freestanding (011)-oriented antipolar Pbca HfO₂ thin film with a thickness of 5 cation layers, hkl relative to a 10.0 Å × 5.2 Å × 5.0 Å cell, unpassivated / r²SCAN+rVV10 (remark: not checked against measurements; it may have no barrier to the lower form; only metastable) / in-plane polar displacement of cations relative to anions at the film centre (magnitude): 0.052 Å / magnitude of the cation off-centring relative to the anions, perpendicular to the surface, at the centre of the film: 0.000 Å
unsupported 6-cation-layer ZrO₂ (100) slab cleaved from the centrosymmetric orthorhombic Pbcn phase, Miller indices referred to a 5.0 × 5.6 × 5.2 Å cell, 1 H₂O adsorbed per 29 Å² surface cell on each side / r²SCAN+rVV10 (remark: not checked against measurements; the Pbcn crystal isn't quite a minimum) / in-plane polar displacement of cations relative to anions at the film centre (magnitude): 0.169 Å / magnitude of the cation off-centring relative to the anions, perpendicular to the surface, at the centre of the film: 0.000 Å
isolated slab with 8 metal-atom layers built from bulk P42/nmc Hf₀.₅Zr₀.₅O₂ in the (100) orientation, indexed with a = 3.6 Å, b = 3.6 Å, c = 5.2 Å, Hf and Zr on alternating planes, each surface with 3 × (2 F in place of one O) per 37 Å² / r²SCAN+rVV10 (remark: not checked against measurements; it may have no barrier to the lower form; only metastable) / in-plane polar displacement of cations relative to anions at the film centre (magnitude): 0.059 Å / magnitude of the cation off-centring relative to the anions, perpendicular to the surface, at the centre of the film: 0.033 Å
free-standing rutile (P42/mnm) TiO₂(100) slab with 6 cation layers, 2×2 supercell, 1 NH₃ adsorbed on each surface per 54 Å² cell / r²SCAN+rVV10 (remark: not checked against measurements) / in-plane polar displacement of cations relative to anions at the film centre (magnitude): 0.083 Å / magnitude of the cation off-centring relative to the anions, perpendicular to the surface, at the centre of the film: 0.000 Å